Simulation summary

* amorphous InGaZnO₄ with a low mass density of 4.75 g cm⁻³, O atom (neighbours Ga at 1.90 Å (which has 4 O), Zn at 1.97 Å (4 O), In at 2.16 Å (5 O), In at 2.42 Å (5 O)), defect-free, melt-quenched sample 5, broadened by 1 eV, energy scale aligned to the experimental peak of ZnO: r²SCAN with a full core hole (remark: not checked against measurements; a learned potential made the glass) peak cross-section of the O K-edge absorption (1st of 4 peaks) 0.93 Mb, peak cross-section of the O K-edge absorption (2nd of 4 peaks) 0.88 Mb, peak cross-section of the O K-edge absorption (3rd of 4 peaks) 0.69 Mb, peak cross-section of the O K-edge absorption (4th of 4 peaks) 0.40 Mb
* bare NiSi(010), in the setting Pnma, whose b is the shortest axis, surface Si atom (bonded to 4 Ni and Si, and to O of the adsorbate; level with the adsorbate-free surface's top heavy atom) beside intact adsorbed Cr(CO)6, coverage 0.89 per nm²: r²SCAN ΔSCF on r²SCAN+rVV10 geometries (remark: its lab check passed, but had no case like this; the thin slab distorts; the surface is metastable, as it has a lower form; at best metastable, as a reacted form is lower) core-level Si 2p3/2 binding energy (from the Fermi level, calibrated to one measured line) 99.78 eV, core-level Si 2p3/2 binding-energy shift (relative to the substrate's own line) 0.21 eV, initial-state part of the Si 2p3/2 shift (relative to the substrate's own line) -0.01 eV, final-state (screening) part of the Si 2p3/2 shift (relative to the substrate's own line) 0.22 eV
* NiAl (nickel monoaluminide) [Pm3̄m], Ta randomly substituted for Al, 11.8 per 100 lattice sites, i.e. 24% of the Al sublattice, ferromagnetic initialization: GGA-PBEsol root-mean-square displacement of the atoms from their lattice sites 0.12 Å, largest principal strain against the perfect crystal at equal volume (in any cell, uncertain by up to 2 points) 1.5 %
* silicon–hydrogen bond cleavage by the NH₂O⁻ ion in water for silicon modeled as a Si(SiH₃)₂F-H cluster, extra explicit waters: 3, etchant: 1 M, mechanism: associative: LC-ωPBE-D3(BJ)/SMD//B3LYP-D4 (remark: this method missed its lab check; no saddle was found, so a constrained structure stands in for it) Gibbs energy of the first transition state relative to the separated reactants (Si-O forms and H transfer, 25 °C) 26.5 kJ/mol